Crystal & System & Theory & Remark & O 1s BE shift (initial state only) vs. mean O BE of the defect-free film [eV] & Initial-state O 1s core-level binding energy shift relative to the same atom in the defect-free structure [eV] \\
\hline
a-InGaZnO4 (cooling rate 3 K/ps) & O atom (bonded to 2 In and 1 Ga; 3.02 Å from the defect) at an O vacancy holding one H (charge +1; as H on metal; the missing O was bonded to 1 Ga and 3 Zn; nearest metals Ga at 1.8 Å, Zn at 1.9 Å, Zn at 2.9 Å, Zn at 3.1 Å and Ga at 3.3 Å) & r2SCAN & not checked against measurements; a learned potential made the glass; includes a lasting rearrangement of the glass; without the cell's charged background, about 0.2 eV higher per unit of positive charge; with the core hole its sign may differ & -0.28 & 0.08 \\
gallium zinc oxide (amorphous, 1 Ga per 1 Zn) & O atom (bonded to 1 Ga and 3 Zn; 2.92 Å from the defect) at an O vacancy holding one H (charge -1; as H on metal; the missing O was bonded to 1 Ga and 3 Zn; nearest metals Ga at 1.5 Å, Zn at 1.7 Å, Zn at 1.8 Å, Zn at 2.0 Å and Ga at 3.3 Å) & r2SCAN & not checked against measurements; a learned potential made the glass; metals trap two of the electrons, and in HSE06 such forms are almost never as stable as charge +1; without the cell's charged background, about 0.2 eV higher per unit of positive charge; with the core hole its sign may differ & -0.47 & 0.03 \\